Calculated properties

| Compound | Space group | Case | Theory | Remark | Direction-averaged initial slope dρ_H/dB of the ordinary Hall resistivity at 295 K (negative if electron-like) [×10⁻¹⁰ m³/C] |
|---|---|---|---|---|---|
| BaPt2Ga2 | P21/c | r2SCAN structure, axes b < c < a | LAK + Boltzmann transport with a constant mean free path | the same calculation in r2SCAN missed its lab check; a component's sign depends on the scattering that is assumed; so anisotropic that a polycrystal's value can lie far from the mean | 5.73 |